r2SCAN run on H_i close to the Si(001)–Al2O3 boundary, 0.5 Å into the amorphous Al2O3 from interface 1, the upper (001) face of Si against Al2O3, bonded to 1 O at charge +1, bonded to 1 Al at charge -1, Fermi level at the VBM of Si, against H2 molecules (remark: one site in one model; its depth differs with its charge; not checked against measurements) finished: formation energy of the +1 charge state = -0.03 eV
r2SCAN run on O_i point defect near the interface of a-ZrO2 on a-Al2O3, 4.4 Å into the amorphous ZrO2 from interface 2, bonded to 2 O + 1 Zr at charge +2, bonded to 3 Zr at charge -2, Fermi level at the VBM of amorphous ZrO2, against O2 molecules (remark: one site in one model; not checked against measurements) finished: formation energy of the +2 charge state = 0.44 eV, formation energy of the +1 charge state = 0.20 eV, formation energy of the 0 charge state = 0.68 eV, formation energy of the -1 charge state = 1.78 eV
r2SCAN run on V_N near the Si3N4/GaN interface on the polar faces of GaN, 1.8 Å from the N-face GaN (000-1) interface (interface 2) into the amorphous Si3N4, bonded to 3 Si, EF at the GaN VBM, N2-molecule reservoir (remark: one site in one model; not checked against measurements) finished: formation energy of the +3 charge state = -0.12 eV, formation energy of the +2 charge state = 0.30 eV, formation energy of the +1 charge state = 1.35 eV, formation energy of the 0 charge state = 3.78 eV, formation energy of the -1 charge state = 5.04 eV
HISS run on O_i close to the Si(001)–Si2N2O boundary, position 4.4 Å into a-Si2N2O from interface 1, 2 Si nearest neighbours at charge 0, 3 Si nearest neighbours at charge -2, EF at the top of the Si valence band, chemical potential set by O2 molecules (remark: one site in one model; includes a wider rearrangement of the stack; not checked against measurements) finished: formation energy of the 0 charge state = -2.03 eV
r2SCAN run on interstitial O near the interface of Al2O3 on Al0.25Ga0.75N(0001), 0.5 Å into the Al0.25Ga0.75N from interface 1, the Ga face, (0001), of Al0.25Ga0.75N against Al2O3, bonded to 1 Al + 3 Ga at charge +2, bonded to 1 Al + 2 Ga at charge -2, Fermi level at the VBM of Al0.25Ga0.75N, against O2 molecules (remark: one site in one model; not checked against measurements) finished: formation energy of the 0 charge state = 0.56 eV
HSE06 run on O_i at the SiO2/Al0.25Ga0.75N interface for both polarities of Al0.25Ga0.75N, 5.1 Å into the Al0.25Ga0.75N from interface 2, the N face, (000-1), of Al0.25Ga0.75N against SiO2, bonded to 2 Al + 2 Ga at charge +2, bonded to 3 Al at charge -2, Fermi level at the VBM of Al0.25Ga0.75N, against O2 molecules (remark: one site in one model; includes a wider rearrangement of the stack; the defect moves or rebonds away from this site; not checked against measurements) finished: formation energy of the +2 charge state = -1.90 eV, formation energy of the +1 charge state = -0.75 eV
optB88-vdW//rev-vdW-DF2 run on CH2CH2OH on Mo(110) with 8.9 preadsorbed Cl atoms per nm², simulation cell of 1.12 nm² in the surface plane (remark: the same calculation in rev-vdW-DF2 missed its lab check on clean surfaces; the layer rearranges into a higher form than its reference, and a lower one may exist) finished: formation energy taking CH4(g), H2O(g) and H2(g) as reference states = 2.56 eV, adsorption energy difference from the bare surface (positive if weaker) = 1.68 eV
optB88-vdW//rev-vdW-DF2 run on CH3CHI coadsorbed with acac on Rh(111) (acac preadsorbed at 1.9 nm⁻²), 1.57 nm² cell, acac: acetylacetonate (remark: the same calculation in rev-vdW-DF2 missed its lab check on clean surfaces) finished: formation energy taking CH4(g), HI(g) and H2(g) as reference states = 0.46 eV
optB88-vdW//rev-vdW-DF2 run on AlH(CH3)/Al3Ta(110) (Al-terminated, Al precoverage 17.2 nm⁻²), simulation cell of 1.4 nm² in the surface plane (remark: the same calculation in rev-vdW-DF2 missed its lab check on clean surfaces) finished: ΔEf vs. Al(s) and CH4(g) = 0.17 eV, adsorption energy difference from the bare surface (positive if weaker) = 0.22 eV
HSE06 run on silicon on the carbon site near the interface of SiO2 with the polar faces of 4H-SiC (model 3), 0.7 Å into the 4H-SiC from interface 1, the Si face, (0001), of 4H-SiC against SiO2, at a site bonded to 4 Si, Fermi level at the VBM of 4H-SiC, against Si and graphite (remark: one site in one model; not checked against measurements) finished: formation energy of the +2 charge state = 2.56 eV, formation energy of the +1 charge state = 2.64 eV, formation energy of the 0 charge state = 2.64 eV
RPBE//rev-vdW-DF2 run on Hf(N(CH3)2)4(NH2) on Hf/N-terminated HfN(100) (remark: the same calculation in rev-vdW-DF2 missed its lab check) finished: ΔE_form (ref. Hf(s), CH4(g), NH3(g), H2(g)) = 6.27 eV
r2SCAN run on Zn-site Al near the a-Al2O3/a-InGaZn4O7 interface, 6.9 Å into the amorphous InGaZn4O7 from interface 2, at a site bonded to 4 O, Fermi level at the VBM of amorphous InGaZn4O7, against fcc Al and hcp Zn (remark: one site in one model; not checked against measurements) finished: formation energy of the +1 charge state = -5.20 eV